Calculated properties

Within optB88-vdW//rev-vdW-DF2, the surface reaction SiCl* + H* → HCl* + Si* on the Co/Si-terminated CoSi(100) surface (remark: not checked against measurements) is found to have a reaction energy for separately adsorbed reactants and products of 0.97 eV. Within r2SCAN+rVV10, the etch step *RuF + *F → RuF2(g) (the Ru is an adatom, and takes F from the terrace) on F-covered Ru(0001) (4.0 F atoms per nm² on the terrace) (1.01 nm² cell) (remark: not checked against measurements) is found to have a reaction energy excluding product desorption of 0.33 eV and an E(adsorbed product, lowest form found) − E(reactant state) of 0.10 eV. the surface reaction CH₂OH_ads → HCHO_ads + H_ads on Al₃Sc(111), Al/Sc termination was studied in RPBE//rev-vdW-DF2 (remark: not checked against measurements), where its reaction energy for separately adsorbed reactants and products equals -0.92 eV. Within optB88-vdW//rev-vdW-DF2, the reaction Ir(acac)3* + H* → Ir(acac)2* + Hacac* on Ir(211) (Hacac: acetylacetone (enol), acac: acetylacetonate) (remark: this method puts whole depositions too far uphill) is found to have a reaction energy for separately adsorbed reactants and products of -2.45 eV. The reaction MoCl5 → MoCl4* + Cl* at a full inhibitor layer of (dimethylamino)trimethylsilane (bound by SiMe3(NMe2) + H* → SiC3H9* + C2H7N; 3.0 per nm²), less one molecule per cell, on hydroxylated monoclinic ZrO2(-111), with 4.5 bridging OH per nm² (1.33 nm² cell) was studied in optB88-vdW//r2SCAN+rVV10 (remark: not checked against measurements; other bonds change too), where its ΔE, separated reactants → adsorbed products equals -1.88 eV. MoCl₂(a) + H(a) → MoCl(a) + HCl(a) on tetragonal MoSi₂(112) (Si-terminated) was studied in RPBE//rev-vdW-DF2 (remark: this method puts whole depositions too far uphill), where its reaction energy for separately adsorbed reactants and products equals 1.36 eV. The reaction [C4H9O3P]H* + Hf(OtBu)4 → [C4H9O3P]Hf(OtBu)3* + tBuOH (Hf(OtBu)4 = tetrakis(tert-butoxo)hafnium) at a full inhibitor layer of butylphosphonic acid (bound by BuPO3H2 + OH* → PC4H10O3* + H2O; 3.4 per nm²), less one molecule per cell, on a-SiO₂ with an OH site density of 4.1 sites/nm² (1.45 nm² cell) was studied in HSE06-D3(BJ)//r2SCAN+rVV10 (remark: not checked against measurements; a chelated product may be lower; one patch of a glass that a learned potential made; the slab has a lower form), where its ΔE, separated reactants → adsorbed products equals -2.02 eV and its reaction energy to the fully separated products, referenced to the separated reactants equals -1.34 eV. Within r2SCAN+rVV10//rev-vdW-DF2, the CH₂CH* + O* → C₂H₂* + OH* step on the (111) surface of Rh (remark: not checked against measurements; the slab's lower magnetic state isn't used) is found to have a reaction energy for separately adsorbed reactants and products of -0.17 eV. Within optB88-vdW//r2SCAN+rVV10, the reaction C4H12NOSi* + H2O → C4H13NOSi + OH* at a full inhibitor layer of bis(dimethylamino)dimethylsilane (bound by SiMe2(NMe2)2 + H* → SiC4H12N* + C2H7N; 3.1 per nm²) on a-Ta₂O₅ with an OH site density of 4.7 sites/nm² (1.27 nm² cell) (remark: r2SCAN+rVV10 missed its lab check on layers' densities and losses; one patch of a glass that a learned potential made; the slab has a lower form) is found to have a ΔE, separated reactants → adsorbed products of 0.50 eV, a reaction energy to the fully separated products, referenced to the separated reactants of 1.35 eV and a byproduct desorption energy, E_des of 0.86 eV. the elementary step CHCCHCHC* → CCHCHC* + CH* on θ-CuAl₂(001) with Al termination was studied in rev-vdW-DF2 (remark: not checked against measurements), where its reaction energy for separately adsorbed reactants and products equals 0.43 eV. Within r2SCAN+rVV10, the reaction N-H* + N-SiH3* → (N)2SiH2* + H2 (later ligand exchange; following N-H* + SiH3(NiPr2) → N-SiH3* + HNiPr2; the grafted Si is bonded to one NH of the surface) on β-Si₃N₄ (0001) surface with NH₂ and NH densities of 6.0 and 6.0 nm⁻², respectively (1.50 nm² cell) (remark: not checked against measurements) is found to have a net reaction energy to the desorbed, separated products of 0.06 eV, a surface reaction energy excluding product desorption of 0.00 eV and an E_des (product) of 0.06 eV. Within optB88-vdW//r2SCAN+rVV10, the reaction Hf(NEtMe)4 → C12H31HfN4* + H* (by C-H scission; Hf(NEtMe)4 = tetrakis(ethylmethylamido)hafnium) on bare Mo(110) surface (1.12 nm² cell) (remark: not checked against measurements) is found to have a ΔE, separated reactants → adsorbed products of -3.64 eV. the surface reaction CH₂CHCH₂_ads → CH₂CHCH_ads + H_ads on RhAl(110), Al/Rh termination was studied in RPBE//rev-vdW-DF2 (remark: not checked against measurements), where its reaction energy for separately adsorbed reactants and products equals 0.67 eV. the reaction cyclo[C(CH2CH3)(SiH3)CHCHCHCH]* → (EtCp)* + SiH3* on Ni/Si-terminated NiSi(111) was studied in r2SCAN+rVV10//rev-vdW-DF2 (remark: not checked against measurements), where its reaction energy for separately adsorbed reactants and products equals -1.27 eV. the reaction Al(N(CH3)2)2(CH3)* → Al(N(CH3)2)2* + CH3* on Al-terminated Al3Ti(110) was studied in optB88-vdW//rev-vdW-DF2 (remark: this method puts whole depositions too far uphill), where its reaction energy for separately adsorbed reactants and products equals 0.36 eV. Within HSE06-D3(BJ)//r2SCAN+rVV10, the reaction N-H* + MoF6 → N-MoF5* + HF on AlN(0001) with 0.75 ML NH₂ + 0.25 ML NH₃ on the surface Al atoms (1.00 nm² cell) (remark: not checked against measurements; other bonds change too; the polar slab has an unscreened field) is found to have a ΔE, separated reactants → adsorbed products of -1.89 eV, a reaction energy to the fully separated products, referenced to the separated reactants of -1.32 eV and a byproduct desorption energy, E_des of 0.57 eV.